Simulation summary

DFT (r2SCAN) predicts that tetragonal (P42/nmc) HfO2 with Ti on 6.25% of the cation sites (clamped to the polar phase's (111) plane at 0% biaxial strain, in its own lowest orientation, one quasi-random Hf30Ti2O64 cell) (remark: not checked against measurements) has a calculated electronic band gap (counting any defect levels) of 3.87 eV.

HSE06 on r²SCAN+rVV10 geometries predicts that wurtzite-type Al0.83Sc0.17N with yttrium substituted on 8.33% of the cation sites (cell relaxed to zero stress, single Al36Sc8Y4N48 SQS, all units switched together via the layered hexagonal phase) has a calculated electronic band gap (at the transition state) of 3.02 eV.

r²SCAN+rVV10 gives layered hexagonal (held flat) AlN with Zn on 4.17% of the cation sites and Ta on 2.08% of the cation sites (stress-free, one quasi-random Al45Zn2TaN48 cell) (remark: the same calculation in HSE06 missed its lab check) a calculated electronic band gap (counting any defect levels) of 2.49 eV.

HSE06 on r²SCAN+rVV10 geometries predicts that wurtzite AlN co-doped with Zn (8.33% of cation sites) and Zr (8.33% of cation sites) ((0001) layer biaxially strained by +3%, one Al40Zn4Zr4N48 quasirandom cell, no configurational averaging) (remark: this method missed its lab check) has a calculated electronic band gap (counting any defect levels) of 3.43 eV.

DD-PBE0 on r²SCAN+rVV10 geometries gives rutile TiO2 with 1 Ge for Ti in 8 formula units ((001) film at 0% biaxial strain, space group C2/m) (remark: not checked against measurements) a calculated electronic band gap of 3.13 eV.

HSE06 on r²SCAN+rVV10 geometries predicts that perovskite-type CaTiO3 in which niobium replaces 1 of the titanium atoms and nitrogen replaces 1 of the oxygen atoms in 8 formula units (lowest in energy of the arrangements tried, cell shape and volume relaxed, space group P1) (remark: not checked against measurements) has a calculated electronic band gap of 3.50 eV.

HSE06 on r²SCAN+rVV10 geometries predicts that sphalerite-structure AlN:(Ca,Ta) with 4.17 at.% Ca and 2.08 at.% Ta relative to all cations (zero external stress, random alloy modelled by one Al45Ca2TaN48 SQS) (remark: this method missed its lab check) has a calculated electronic band gap (counting any defect levels) of 3.01 eV.

DFT (LDA) predicts that Sc/V co-doped tetragonal ZrO2 (P42/nmc) with 9.38% Sc and 9.38% V on the cation sites (zero external stress, random alloy modelled by one Zr26Sc3V3O64 SQS) (remark: not checked against measurements) has a calculated electronic band gap (counting any defect levels) of 2.19 eV.

hybrid DFT (HSE06) predicts that Y/P co-doped tetragonal HfO2 (P42/nmc) with 9.38% Y and 9.38% P on the cation sites (zero external stress, random alloy modelled by one Hf26Y3P3O64 SQS) (remark: not checked against measurements; the tetragonal cell is distorted, and is tetragonal only on average) has a calculated electronic band gap (counting any defect levels) of 6.00 eV.

DFT (LDA) gives HfO2 in the tetragonal P42/nmc phase (coherent with the (101) plane of the polar phase at +2% biaxial strain, in its own most stable orientation) (remark: not checked against measurements; the tetragonal cell is distorted, and is tetragonal only on average) a calculated electronic band gap of 4.52 eV.

DFT (LDA) predicts that wurtzite-type GaN with scandium substituted on 25% of the cation sites ((0001) layer biaxially strained by -2%, one Ga36Sc12N48 quasirandom cell, no configurational averaging) (remark: the same calculation in HSE06 missed its lab check) has a calculated electronic band gap (counting any defect levels) of 2.77 eV.

DFT (LDA) gives charge-compensated Y/Ti co-doped polar orthorhombic HfO2 (Pca2_1) with Y on 12.5% and Ti on 6.25% of cation sites and vacancies on 3.12% of O sites (zero external stress, random alloy modelled by one Hf26Y4Ti2O62 SQS) (remark: not checked against measurements; the polar phase is strongly distorted) a calculated electronic band gap (counting any defect levels) of 3.01 eV.

HSE06 on r²SCAN+rVV10 geometries predicts that polar orthorhombic (Pca21) ZrO2 with Gd on 6.25% of the cation sites, Ge on 3.12% of the cation sites and compensating vacancies on 1.56% of the O sites (stress-free, one quasi-random Zr29Gd2GeO63 cell, uniform polarization reversal through the tetragonal structure) (remark: 4f levels left out) has a calculated electronic band gap (at the transition state) of 5.19 eV.

HSE06 on r²SCAN+rVV10 geometries gives P42/nmc tetragonal Hf0.5Zr0.5O2, La on 12.5% of cation sites, compensating O vacancies on 3.12% of O sites (in-plane lattice fixed to the polar phase's (001) plane at -2% biaxial strain, most stable orientation of this phase, one Hf14Zr14La4O62 special quasirandom structure) (remark: not checked against measurements; the tetragonal cell is distorted, and is tetragonal only on average) a calculated electronic band gap (counting any defect levels) of 5.45 eV.

DFT (r2SCAN) predicts that antipolar orthorhombic (Pbca) Hf0.5Zr0.5O2 with Y on 6.25% of the cation sites and compensating vacancies on 1.56% of the O sites (clamped to the polar phase's (001) plane at +3% biaxial strain, in its own lowest orientation, one quasi-random Hf15Zr15Y2O63 cell) (remark: not checked against measurements) has a calculated electronic band gap (counting any defect levels) of 4.13 eV.

DFT-PBEsol gives Ba2ZrO4 (Ruddlesden-Popper) (P42/ncm, stress-free) (remark: this method missed its lab check; functionals give different space groups) a calculated electronic band gap of 3.02 eV.

HSE06 on r²SCAN+rVV10 geometries gives O-deficient t-ZrO2 (P42/nmc) with 3.12% of O sites vacant and uncompensated (sharing the in-plane lattice of the polar phase's (111) film at -2% biaxial strain, in the orientation where its own energy is lowest, Zr32O62 computational cell) (remark: not checked against measurements) a calculated electronic band gap (counting any defect levels) of 1.88 eV.

DFT (r2SCAN) gives zinc blende Al0.67Sc0.33N with O on 6.25% of the anion sites and compensating vacancies on 2.08% of the cation sites (stress-free, one quasi-random Al31Sc16N45O3 cell) (remark: the same calculation in HSE06 missed its lab check) a calculated electronic band gap (counting any defect levels) of 2.35 eV.

HSE06 on r²SCAN+rVV10 geometries predicts that wurtzite GaN co-doped with Zn (16.7% of cation sites) and Ti (16.7% of cation sites) (zero stress, one Ga32Zn8Ti8N48 SQS supercell, best unconstrained minimum-energy path found for switching 48 f.u.) has a calculated electronic band gap (at the transition state) of 2.51 eV.

HSE06 on r²SCAN+rVV10 geometries gives polar orthorhombic ZrO2 (space group 29) with cation-site Gd at 6.25% and compensating O vacancies on 1.56% of the O sublattice ((001) thin film, in-plane biaxial strain -3%, one Zr30Gd2O63 quasirandom supercell, homogeneous ferroelectric switching with the path passing through the tetragonal polymorph) (remark: 4f levels left out) a calculated electronic band gap (at the transition state) of 5.28 eV.

optB86b-vdW gives a stack of α-In2Se3-type In2S3 (fourfold side down), α-In2Se3-type In2S3 (fourfold side up) and α-In2Se3-type In2S3 (fourfold side down) (bottom to top) in AbBcA BcAaB AbBcA stacking (sites lettered from the bottom, anions in capitals) (remark: not checked against measurements) a calculated electronic band gap of 0.79 eV.

DFT (r2SCAN) gives yttrium and silicon co-doped monoclinic HfO2 (P21/c) on 12.5% and 6.25% of cation sites respectively, with 3.12% of O sites vacant for charge compensation (zero external stress, random alloy modelled by one Hf26Y4Si2O62 SQS) (remark: not checked against measurements) a calculated electronic band gap (counting any defect levels) of 4.26 eV.

HSE06 on r²SCAN+rVV10 geometries gives wurtzite AlN with Lu on 16.7% of the cation sites ((0001) film at 0% biaxial strain, one quasi-random Al40Lu8N48 cell) (remark: this method missed its lab check) a calculated electronic band gap (counting any defect levels) of 4.92 eV.

hybrid DFT (HSE06) predicts that wurtzite Al0.75Sc0.25N with Ca on 4.17% of the cation sites and Si on 4.17% of the cation sites (stress-free, one quasi-random Al32Sc12Si2Ca2N48 cell) (remark: this method missed its lab check) has a calculated electronic band gap (counting any defect levels) of 4.26 eV.